{"formula": "glassy Si16B34C10N40 (at.%, 3.008 g/cm3)", "xc": "r2SCAN with HSE06's shift", "remark": "a learned potential made the glass; this method failed a lab check: refractive index", "refractive index n at λ = 633 nm": 2.351}
{"formula": "glassy (ZnO)0.51(WO3)0.2(SiO2)0.19(GeO2)0.1", "xc": "r2SCAN with HSE06's shift", "remark": "a learned potential made the glass", "refractive index n at λ = 633 nm": 1.855}
{"formula": "glassy Si0.57B0.43O1.298N0.325", "xc": "r2SCAN with HSE06's shift", "remark": "a learned potential made the glass", "refractive index n at λ = 633 nm": 1.571}
{"formula": "glassy B45C10N45 (1.925 g/cm3)", "xc": "r2SCAN with HSE06's shift", "remark": "a learned potential made the glass; this method failed a lab check: refractive index", "refractive index n at λ = 633 nm": 1.906}
{"formula": "glassy (Al2O3)0.733(La2O3)0.171(SiO2)0.095", "xc": "r2SCAN with HSE06's shift", "remark": "a learned potential made the glass", "refractive index n at λ = 633 nm": 1.730}
{"formula": "glassy (Ga2O3)0.173(ZnO)0.347(Al2O3)0.16(SnO2)0.32", "xc": "r2SCAN with HSE06's shift", "remark": "a learned potential made the glass", "refractive index n at λ = 633 nm": 1.913}
{"formula": "amorphous Si62H27N11 at 2.385 g/cm³", "xc": "r2SCAN with HSE06's shift", "remark": "a learned potential made the glass; this method failed a lab check: refractive index", "refractive index n at λ = 633 nm": 3.349}
{"formula": "amorphous Si68B17La15 oxide", "xc": "r2SCAN with HSE06's shift", "remark": "a learned potential made the glass", "refractive index n at λ = 633 nm": 1.557}
{"formula": "amorphous H38C27Si24N11 at 2.478 g/cm³", "xc": "r2SCAN with HSE06's shift", "remark": "a learned potential made the glass; this method failed a lab check: refractive index", "refractive index n at λ = 633 nm": 2.244}
{"formula": "glassy Si6B57C21N16 (at.%, 3.055 g/cm3)", "xc": "r2SCAN with HSE06's shift", "remark": "a learned potential made the glass; this method failed a lab check: refractive index", "refractive index n at λ = 633 nm": 2.889}
{"formula": "glassy Si17B35C30N18 (at.%, 3.053 g/cm3)", "xc": "r2SCAN with HSE06's shift", "remark": "a learned potential made the glass; this method failed a lab check: refractive index", "refractive index n at λ = 633 nm": 2.833}
{"formula": "glassy H50B18N18C14 (2.080 g/cm3)", "xc": "r2SCAN with HSE06's shift", "remark": "a learned potential made the glass; this method failed a lab check: refractive index", "refractive index n at λ = 633 nm": 1.998}
{"formula": "glassy B18C65N17 (3.217 g/cm3)", "xc": "r2SCAN with HSE06's shift", "remark": "a learned potential made the glass; this method failed a lab check: refractive index", "refractive index n at λ = 633 nm": 2.813}
{"formula": "glassy Si0.5La0.35B0.15O1.548N0.135", "xc": "r2SCAN with HSE06's shift", "remark": "a learned potential made the glass", "refractive index n at λ = 633 nm": 1.768}
{"formula": "glassy B51C29N15H5 (2.817 g/cm3)", "xc": "r2SCAN with HSE06's shift", "remark": "a learned potential made the glass; this method failed a lab check: refractive index", "refractive index n at λ = 633 nm": 2.984}
{"formula": "amorphous Ga78Zn22 oxide", "xc": "r2SCAN with HSE06's shift", "remark": "a learned potential made the glass", "refractive index n at λ = 633 nm": 1.902}